{"compound": "wurtzite AlN", "space_group": "P63mc", "system": "Cd on Al's site, charge +1, spin 1, about C1 symmetry", "method": "HSE06 hybrid DFT", "net spin on all the Al atoms [electrons]": -0.01, "net spin on all the Cd atoms [electrons]": 0.10, "net spin on all the N atoms [electrons]": 1.91}
{"compound": "α-Al2O3", "space_group": "R-3c", "system": "La on Al's site next to interstitial H, charge 0, spin 1/2, about C1 symmetry", "method": "DD-PBE0 on HSE06 geometries", "remark": "this charge is never the stable one", "net spin on all the Al atoms [electrons]": 0.02, "net spin on all the H atoms [electrons]": 0.67, "net spin on all the La atoms [electrons]": 0.00, "net spin on all the O atoms [electrons]": 0.32}